crystal & case & method & remark & result \\
\hline
5-layer stack of MoS2 in AbA CaC AbA BcB CbC stacking & stacking sequence read from the bottom up, capital letters denote anions & HSE06 on r2SCAN+rVV10 geometries & not checked against measurements & absolute Γ-point VBM position (referenced to the vacuum above) -5.796 eV; contribution of layer 1 from the bottom to the valence band maximum 3 %; contribution of layer 2 from the bottom to the valence band maximum 15 %; contribution of layer 3 from the bottom to the valence band maximum 36 %; contribution of layer 4 from the bottom to the valence band maximum 37 %; contribution of layer 5 from the bottom to the valence band maximum 9 % \\
an antiparallel bilayer of PtS2 in AbC AcB stacking & sites lettered from the bottom, anions in capitals & rev-vdW-DF2 with spin-orbit coupling & not checked against measurements & highest valence-band energy minus the top-side vacuum energy, at 0.27 of the way from the Γ point to the K point -5.939 eV; contribution of layer 1 from the bottom to the valence band maximum 56 %; contribution of layer 2 from the bottom to the valence band maximum 44 %; E_CBM − E_vac(top) at 0.50 of the way from Γ to M -4.907 eV; CBM weight on layer 1 from the bottom 37 %; CBM weight on layer 2 from the bottom 63 % \\
5-layer stack of BN in Ab Ba Cb Ba Ab stacking & stacking sequence read from the bottom up, capital letters denote anions & rev-vdW-DF2 with spin-orbit coupling & not checked against measurements & E_VBM(K) − E_vac (top side) -5.950 eV; contribution of layer 1 from the bottom to the valence band maximum 0.00 %; contribution of layer 2 from the bottom to the valence band maximum 0.00 %; contribution of layer 3 from the bottom to the valence band maximum 100 %; contribution of layer 4 from the bottom to the valence band maximum 0.00 %; contribution of layer 5 from the bottom to the valence band maximum 0.00 % \\
monolayer HfSe2 on a polar monolayer of CuInP2Se6 & √3×√3 on 1×1 cells, rotated by 30°, the polar layer strained to fit, the polar layer's dipole towards HfSe2, which lies on its side with the Cu & r2SCAN+rVV10 & not checked against measurements & valence band maximum relative to the vacuum above (at Γ in the supercell's folded zone) -5.783 eV; contribution of layer 1 from the bottom to the valence band maximum 97 %; contribution of layer 2 from the bottom to the valence band maximum 3 %; conduction band minimum relative to the vacuum above (at M in the supercell's folded zone) -4.976 eV; CBM weight on layer 1 from the bottom 1 %; CBM weight on layer 2 from the bottom 99 % \\
an antiparallel bilayer of WSi2N4 on MoSi2N4 in AbBcBbA BaAcAaB stacking & sites lettered from the bottom, anions in capitals, strained to a common lattice & rev-vdW-DF2 with spin-orbit coupling & not checked against measurements & absolute Γ-point VBM position (referenced to the vacuum above) -5.369 eV; contribution of layer 1 from the bottom to the valence band maximum 6 %; contribution of layer 2 from the bottom to the valence band maximum 94 %; CBM energy at the K point referenced to the top-surface vacuum level -3.846 eV; CBM weight on layer 1 from the bottom 100 %; CBM weight on layer 2 from the bottom 0.00 % \\
untwisted double-layer WSe₂ with staggered AbA BcB stacking order & under 0.5 GPa of vertical compressive stress, atomic planes lettered upward, capitals mark anions & r2SCAN+rVV10 & not checked against measurements & absolute Γ-point VBM position (referenced to the vacuum above) -5.216 eV; contribution of layer 1 from the bottom to the valence band maximum 47 %; contribution of layer 2 from the bottom to the valence band maximum 53 %; CBM energy at the K point referenced to the top-surface vacuum level -3.714 eV; CBM weight on layer 1 from the bottom 100 %; CBM weight on layer 2 from the bottom 0.00 % \\
parallel bilayer of CdI2-type ZnCl2 on H-MoTe2 in AbA CaB stacking & bottom-up stacking notation, uppercase anions, strained into a commensurate 1×1 cell & rev-vdW-DF2 with spin-orbit coupling & not checked against measurements & E_VBM(K) − E_vac (top side) -4.819 eV; contribution of layer 1 from the bottom to the valence band maximum 100 %; contribution of layer 2 from the bottom to the valence band maximum 0.00 %; CBM energy at the K point referenced to the top-surface vacuum level -3.835 eV; CBM weight on layer 1 from the bottom 100 %; CBM weight on layer 2 from the bottom 0.00 % \\
parallel bilayer of HfS2 on H-MoTe2 in AbA BcA stacking & bottom-up stacking notation, uppercase anions, strained into a commensurate 1×1 cell & optB86b-vdW & not checked against measurements; rough, as the gap is nearly or fully closed & Ev vs. top-surface vacuum level -5.399 eV; CBM energy referenced to the top-surface vacuum level -5.389 eV \\
2 QL α-In₂Se₃ film (AcBbA BcCaB from bottom to top, four-coordinate sides face to face) & under 8 GPa of vertical compressive stress, atomic planes lettered upward, capitals mark anions & HSE06 on r2SCAN+rVV10 geometries & not checked against measurements; a layer's own planes slip at some shifts, so it may keep its form only by symmetry; the stacking is a saddle in r2SCAN+rVV10 once the layers' own planes may shear & valence band maximum at 0.35 of the way from Γ to M relative to the upper vacuum level -7.089 eV; contribution of layer 1 from the bottom to the valence band maximum 75 %; contribution of layer 2 from the bottom to the valence band maximum 25 %; E_CBM at Γ w.r.t. the vacuum above the top surface -5.759 eV; CBM weight on layer 1 from the bottom 43 %; CBM weight on layer 2 from the bottom 57 % \\
1L-Ga₂S₃ (α-In₂Se₃ type) & biaxial strain: +4%, starting geometry for relaxation: polar, metal coordination: 4 (bottom), 6 (top) & LDA & not checked against measurements & Ev vs. top-surface vacuum level -7.161 eV; CBM energy referenced to the top-surface vacuum level -5.793 eV \\
single-layer MoSe₂ on CaC sites between a lower WSe₂ layer on AbA sites and an upper WSe₂ layer on AcA sites & bottom-up stacking notation, uppercase anions, strained into a commensurate 1×1 cell & optB86b-vdW & not checked against measurements & Ev vs. top-surface vacuum level -5.150 eV; CBM energy referenced to the top-surface vacuum level -4.057 eV \\
4-layer stack of H-MoTe2 in AbA BaB AcA CaC stacking & stacking sequence read from the bottom up, capital letters denote anions & HSE06 on r2SCAN+rVV10 geometries & not checked against measurements & absolute Γ-point VBM position (referenced to the vacuum above) -5.166 eV; contribution of layer 1 from the bottom to the valence band maximum 5 %; contribution of layer 2 from the bottom to the valence band maximum 27 %; contribution of layer 3 from the bottom to the valence band maximum 50 %; contribution of layer 4 from the bottom to the valence band maximum 19 %; energy of the conduction band bottom at 0.60 of the Γ-to-K line with the top-side vacuum level set to zero -3.840 eV \\
3-layer MoSe₂ with mixed 3R/2H stacking (AbA BcB CbC) & stacking sequence read from the bottom up, capital letters denote anions & rev-vdW-DF2 & not checked against measurements & Ev vs. top-surface vacuum level -5.285 eV; CBM energy referenced to the top-surface vacuum level -4.277 eV \\
an SnS-type monolayer of SnSe & at -1% biaxial strain, relaxed from a polar start & r2SCAN+rVV10 & not checked against measurements & valence band maximum relative to the vacuum above (at 0.78 of the way from Γ to X) -4.536 eV; energy of the conduction band bottom at 0.80 of the Γ-to-Y line with the top-side vacuum level set to zero -3.269 eV \\
AbC-AbC-stacked parallel SnSe₂ bilayer & stacking sequence read from the bottom up, capital letters denote anions & HSE06 on r2SCAN+rVV10 geometries & not checked against measurements & valence band maximum at 0.29 of the way from Γ to M relative to the upper vacuum level -6.495 eV; contribution of layer 1 from the bottom to the valence band maximum 50 %; contribution of layer 2 from the bottom to the valence band maximum 50 %; vacuum-aligned CBM at M (top-side vacuum reference) -5.145 eV; CBM weight on layer 1 from the bottom 50 %; CBM weight on layer 2 from the bottom 50 % \\
H-MoSTe/MoSe₂ heterobilayer with AbA BaB stacking (top layer S-Mo-Te from the bottom up) & bottom-up stacking notation, uppercase anions, strained into a commensurate 1×1 cell & rev-vdW-DF2 & not checked against measurements & Ev vs. top-surface vacuum level -3.947 eV; CBM energy referenced to the top-surface vacuum level -3.531 eV \\